When tetrakis(dimethylamido)hafnium adsorbed on a full inhibitor layer of butylsilane (bound by SiH3(nBu) → SiC4H10* + H2; 6.3 per nm²), less one molecule per cell, on pristine Ru(0001) (cell footprint 1.57 nm², gas pressure set to 10 Pa) is calculated with transition-state theory on rev-vdW-DF2//r²SCAN+rVV10 (remark: not checked against measurements; the reference layer relaxed to a lower form; with estimated vibrations), the log10 of the equilibrium fractional coverage by the intact molecule, ignoring reactions (250 °C) is -10.8.

We ran r²SCAN+rVV10 on tricarbonyl(trimethylenemethane)ruthenium adsorbed on a full inhibitor layer of octylphosphonic acid (bound by OctPO3H2 → PC8H18O3* + ½ H2; 5.0 per nm²) on clean (100) surface of TiN (1.78 nm² of surface per supercell) and found that its shortest distance from the molecule's H to an inhibitor's H is 2.15 Å, its height of the precursor's Ru above the undisturbed layer's top heavy atom is 2.2 Å and its net Bader charge of the adsorbed molecule is -0.01 e.

We ran transition-state theory on rev-vdW-DF2//r²SCAN+rVV10 on the reaction MoCl5 → MoCl4(Cl)* + Cl* (in which the surface's Si-Cl bond parts, with what it took from the surface in brackets) on β-Si3N4(0001) with 6.0 Cl and 6.0 NH per nm² (1.50 nm² cell, gas at 10 Pa) (remark: this method missed its lab check on sticking probabilities) and found that its log10 of the net rate per site in s⁻¹, ignoring competing reactions (150 °C) is -18.3, its log10 of the net rate per site in s⁻¹, ignoring competing reactions (250 °C) is -15.0, its log10 of the net rate per site in s⁻¹, ignoring competing reactions (350 °C) is -12.7 and its log10 of the net rate per site in s⁻¹, ignoring competing reactions (450 °C) is -11.3.

When the reaction O-H* + SiH3(nBu) → O-SiH2(nBu)* + H2 (SiH3(nBu) = butylsilane) on a-HfO$_{2}$ slab with 6.7 surface OH per nm² (1.19 nm² of surface per supercell) is calculated with HSE06-D3(BJ)//r²SCAN+rVV10 (remark: r2SCAN+rVV10 missed its lab check on barriers; a lower path may exist; one patch of a glass that a learned potential made), the activation barrier (from the adsorbed state) is 1.24 eV and the transition-state energy (relative to the separated reactants) is 0.19 eV.

When the reaction MoCl4* + H2 → MoHCl3* + HCl on amorphous WO$_{3}$ with 4.1 OH/nm² (native-oxide model for W) after O-H* + MoCl$_{5}$ → O-MoCl$_{4}$* + HCl (cell footprint 1.46 nm², gas pressure set to 10 Pa) is calculated with transition-state theory on HSE06-D3(BJ)//r²SCAN+rVV10 (remark: not checked against measurements; one patch of a glass that a learned potential made; the precursor's own reaction is doubtful), the Arrhenius activation energy of the reaction from the adsorbed state (250 °C) is 0.94 eV, the log10 of the rate constant of the reaction from the adsorbed state in s⁻¹ (250 °C) is 0.4, the log10 of the reverse rate constant in s⁻¹ (250 °C) is 11.0 and the log10 of the reaction probability per collision (250 °C) is -11.4.

When HfCl4 adsorbed on a full inhibitor layer of butanal (bound by butanal → C4H7O* + ½ H2; 4.0 per nm²) on bare W(110) (1.48 nm² cell) is calculated with r²SCAN+rVV10, the shortest distance from the molecule's Hf to an inhibitor's H is 2.60 Å, the height of the precursor's Hf above the undisturbed layer's top heavy atom is 1.5 Å and the net Bader charge of the adsorbed molecule is 0.01 e.

We ran transition-state theory on r²SCAN+rVV10 on the reaction Si-H* + B2H6 → Si-B2H5* + H2 on H/Si$_{0.5}$Ge$_{0.5}$(100)-(2×1) (two H per dimer, one on each atom) (cell footprint 1.22 nm², gas pressure set to 10 Pa) (remark: this method missed its lab check on sticking probabilities; an approximate top, which may be no true saddle; one random arrangement of the alloy; with estimated vibrations) and found that its log10 of the net rate per site in s⁻¹, ignoring competing reactions (150 °C) is -15.0, its log10 of the net rate per site in s⁻¹, ignoring competing reactions (250 °C) is -11.7, its log10 of the net rate per site in s⁻¹, ignoring competing reactions (350 °C) is -9.5 and its log10 of the net rate per site in s⁻¹, ignoring competing reactions (450 °C) is -7.8.

When H2 adsorbed on a full inhibitor layer of aniline (bound by aniline → C6H6N* + H*; 1.4 per nm²) on dried a-SiO$_{2}$ with strained, exposed Si sites and 1.4 free OH/nm² (1.45 nm² of surface per supercell) is calculated with ωB97M-V//r²SCAN+rVV10 (remark: r2SCAN+rVV10 missed its lab check on layers' densities and losses; one patch of a glass that a learned potential made; the slab has a lower form), the molecular adsorption energy (negative if bound) is -0.08 eV.

When H2 adsorbed on amorphous MoO3 with 4.1 OH per nm² (a model of molybdenum's native oxide), carrying the product of O-H* + Ru(acac)3 → O-Ru(acac)2* + Hacac (1.46 nm² of surface per supercell) is calculated with optB88-vdW//r²SCAN+rVV10 (remark: not checked against measurements; one patch of a glass that a learned potential made; the precursor's own reaction is doubtful), the molecular adsorption energy (negative if bound) is -0.11 eV.

We ran transition-state theory on rev-vdW-DF2//r²SCAN+rVV10 on the reaction [C6H6N]* + Ru(dmpd)2 → dmpd* + [C6H6N]Ru(dmpd) (Ru(dmpd)2 = bis(2,4-dimethylpentadienyl)ruthenium) at a full inhibitor layer of aniline (bound by aniline → C6H6N* + ½ H2; 5.4 per nm²) on pristine Cu(111) (cell footprint 1.48 nm², gas pressure set to 10 Pa) (remark: not checked against measurements; a surface atom is drawn up, over an unknown barrier; an inhibitor lifts off the surface, over an unknown barrier; from a constrained structure, not a true saddle; with estimated vibrations) and found that its log10 of the rate constant of the reaction from the adsorbed state in s⁻¹ (250 °C) is -16.0.

We ran transition-state theory on optB88-vdW//r²SCAN+rVV10 on the reaction Al(iBu)3 → C12H26Al* + H* (by C-H scission; Al(iBu)3 = triisobutylaluminium) at a full inhibitor layer of aniline (bound by aniline → C6H6N* + ½ H2; 2.6 per nm²) on pristine Mo(110) (cell footprint 1.54 nm², gas pressure set to 10 Pa) (remark: not checked against measurements; from a constrained structure, not a true saddle; the final products' energy is unknown; with estimated vibrations) and found that its log10 of the net rate per site in s⁻¹, ignoring competing reactions (150 °C) is -26.6, its log10 of the net rate per site in s⁻¹, ignoring competing reactions (250 °C) is -22.2 and its log10 of the net rate per site in s⁻¹, ignoring competing reactions (350 °C) is -19.2.

When the reaction Ru(tmm)(CO)3 → Ru(tmm)(CO)2* + CO (Ru(tmm)(CO)3 = tricarbonyl(trimethylenemethane)ruthenium) at a full inhibitor layer of aniline (bound by aniline → C6H6N* + H*; 2.7 per nm²), less one molecule per cell, on bare amorphous Al$_{2}$O$_{3}$ surface (cell footprint 1.11 nm², gas pressure set to 10 Pa) is calculated with transition-state theory on ωB97M-V//r²SCAN+rVV10 (remark: not checked against measurements; an unconfirmed saddle; one patch of a glass that a learned potential made; with estimated vibrations), the Arrhenius activation energy of the reaction from the adsorbed state (250 °C) is 1.81 eV, the log10 of the rate constant of the reaction from the adsorbed state in s⁻¹ (250 °C) is -3.3, the log10 of the reverse rate constant in s⁻¹ (250 °C) is 10.7 and the log10 of the reaction probability per collision (250 °C) is -12.2.